When the etch reaction MgF2(s) + 2 CH3OH(g) → Mg(OCH3)2(g) + 2 HF(g) of MgF2 (bulk) (P42/mnm) is calculated with rev-vdW-DF2//r2SCAN+rVV10 (remark: only r2SCAN+rVV10 has a lab check's verdict), the overall reaction energy per atom removed is 5.17 eV.
When the reaction Y* + 3 F* + SiI4(g) → Y vacancy + YF2I(g) + SiFI3(g) at a top Y atom (originally bonded to 3 O and 3 F) on bixbyite-structure Y2O3(111) fluorinated to 3.1 F per nm² (simulation cell with a 1.94 nm² cross-section parallel to the surface) is calculated with ωB97M-V//r2SCAN+rVV10 (remark: r2SCAN+rVV10 missed its lab check on which materials etch), the overall reaction energy per atom removed is 8.45 eV.
When the reaction Pd* + 2 Cl* + 2 HI(g) → Pd vacancy + PdI2(g) + 2 HCl(g) at a top Pd atom (originally bonded to 4 Cl) on α-PdCl2(110) surface (simulation cell with a 1.55 nm² cross-section parallel to the surface) is calculated with RPBE//r2SCAN+rVV10 (remark: r2SCAN+rVV10 missed its lab check on which materials etch; another spin state is close in energy), the overall reaction energy per atom removed is 1.10 eV.
When the reaction Sr* + 2 F* + 2 HCOOH(g) → Sr vacancy + Sr(HCOO)2(g) + 2 HF(g) at a top Sr atom (originally bonded to 7 F) on SrF2(111) (1.29 nm² cell) is calculated with r2SCAN+rVV10 (remark: this method missed its lab check on which materials etch), the overall reaction energy per atom removed is 5.98 eV.
We ran rev-vdW-DF2//r2SCAN+rVV10 on the reaction Al* + 3 F* + CF3COOH(g) → Al vacancy + AlF2(CF3COO)(g) + HF(g) at a top Al atom (originally bonded to 3 F and 3 O) on fluorinated α-Al2O3(0001), θ(F) = 10.2 nm⁻² (1.37 nm² cell of a rebuilt version of the surface) (remark: r2SCAN+rVV10 missed its lab check on which materials etch; the surface has many rebuilt forms, and lower ones may exist) and found that its overall reaction energy per atom removed is 3.92 eV.
When the reaction Hf* + 4 F* + 4 H2O(g) → Hf vacancy + Hf(OH)4(g) + 4 HF(g) at a top Hf atom (originally bonded to 6 F; already out on the surface, 6.3 Å from its lattice site) on fluorinated monoclinic HfO2(-111), with 18.3 F per nm² (in a rebuilt form of the surface, 1.31 nm² cell) is calculated with HSE06-D3(BJ)//r2SCAN+rVV10 (remark: r2SCAN+rVV10 missed its lab check on which materials etch; the surface has many rebuilt forms, and lower ones may exist; the surface is metastable, as it has a lower form), the overall reaction energy per atom removed is 4.58 eV.
When the etch reaction ScF3(s) + 2 THF(g) → ScF3(THF)2(g) of ScF3 (bulk) (Pm-3m) is calculated with RPBE//r2SCAN+rVV10 (remark: only r2SCAN+rVV10 has a lab check's verdict), the overall reaction energy per atom removed is 1.00 eV.
When the reaction Mn* + 2 Cl* + 2 Hacnac(g) → Mn vacancy + Mn(acnac)2(g) + 2 HCl(g) (acnac = 4-iminopent-2-en-2-olate) at a top Mn atom (originally bonded to 5 Cl) on (10-14) surface of MnCl2 (simulation cell with a 1.58 nm² cross-section parallel to the surface) is calculated with ωB97M-V//r2SCAN+rVV10 (remark: r2SCAN+rVV10 missed its lab check on which materials etch; a structure isn't fully relaxed; another spin state is close in energy), the overall reaction energy per atom removed is 3.97 eV.
We ran r2SCAN+rVV10 on the reaction Zr* + 4 F* + Htfac(g) → ZrF3(tfac)(g) + HF(g) (tfac = trifluoroacetylacetonate) at the added Zr atom (originally bonded to 6 F) on β-ZrF4(100) bearing one additional ZrF4 unit (simulation cell with a 1.54 nm² cross-section parallel to the surface) (remark: this method missed its lab check on which materials etch) and found that its overall reaction energy per atom removed is 1.91 eV.
We ran RPBE//r2SCAN+rVV10 on the reaction Cu* + I* + 2 PMe3(g) → Cu vacancy + CuI(PMe3)2(g) at a top Cu atom (originally bonded to 3 I) on (110) surface of CuI (simulation cell with a 1.52 nm² cross-section parallel to the surface) (remark: not checked against measurements; includes a rearrangement of the surface; the vacancy's form may be peculiar to r2SCAN+rVV10) and found that its overall reaction energy per atom removed is -0.70 eV.
We ran HSE06-D3(BJ)//r2SCAN+rVV10 on the reaction Cu* + 2 Cl* + 2 H(Me2amd)(g) → Cu vacancy + Cu(Me2amd)2(g) + 2 HCl(g) (Me2amd = N,N'-dimethylacetamidinate) at a top Cu atom (originally bonded to 4 Cl) on CuCl2(001) (1.67 nm² cell) (remark: r2SCAN+rVV10 missed its lab check on which materials etch; a lower magnetic state may exist; its electronic state is in doubt) and found that its overall reaction energy per atom removed is 4.24 eV.
When the reaction Hf* + 4 F* + 2 CO(g) → Hf vacancy + HfF4(CO)2(g) at a top Hf atom (originally bonded to 6 F) on amorphous HfOF2 (1.39 nm² cell) is calculated with HSE06-D3(BJ)//r2SCAN+rVV10 (remark: not checked against measurements; one site of one small amorphous model), the overall reaction energy per atom removed is 2.00 eV.
We ran RPBE//r2SCAN+rVV10 on the reaction Ni* + 2 F* + pyridine(g) → Ni vacancy + NiF2(py)(g) (py = pyridine) at a top Ni atom (originally bonded to 5 F) on (110) surface of NiF2 (simulation cell with a 1.20 nm² cross-section parallel to the surface) (remark: not checked against measurements) and found that its overall reaction energy per atom removed is 1.73 eV.
When the reaction Co* + 2 Cl* + 2 NH3(g) → CoCl2(NH3)2(g) at the added Co atom (originally bonded to 4 Cl) on CoCl2(10-14) with one added CoCl2 unit (1.49 nm² cell) is calculated with rev-vdW-DF2//r2SCAN+rVV10 (remark: not checked against measurements; another spin state is close in energy; its electronic state is in doubt), the overall reaction energy per atom removed is -0.77 eV.
We ran rev-vdW-DF2//r2SCAN+rVV10 on the reaction Sn* + 4 F* + 2 PMe3(g) → Sn vacancy + SnF4(PMe3)2(g) at a top Sn atom (originally bonded to 5 O and 1 F) on fluorinated (110) face of rutile-phase SnO2 carrying 9.3 fluorine atoms per square nanometer (simulation cell with a 1.29 nm² cross-section parallel to the surface) (remark: not checked against measurements; sensitive to the slab's thickness) and found that its overall reaction energy per atom removed is 2.28 eV.
When the etch reaction CrF3(s) + CH4(g) → CrF2(CH3)(g) + HF(g) of CrF3 (bulk) (R-3c) is calculated with ωB97M-V//r2SCAN+rVV10 (remark: only r2SCAN+rVV10 has a lab check's verdict), the overall reaction energy per atom removed is 5.12 eV.